{"formula": "BaSc2ZrO6", "sg": "I-42m", "xc": "SevenNet-l3i5 (machine-learned potential)", "softest optical mode frequency at q = 0 (negative if unstable) [cm-1]": -233.7}